First-principles data

Task: estimate the MACE-MPA-0 (machine-learned potential) result for tetragonal monostrontium ruthenate (I4/mcm) (-1% biaxial strain in the (001) plane).
Answer: energy relative to the unstrained cell 1.368 meV/atom and mean in-plane stress, positive in tension -1.751 GPa

Task: estimate the GGA-PBE result for monoclinic HfZr2O6 (C2).
Answer: electron effective mass 0.63 electron masses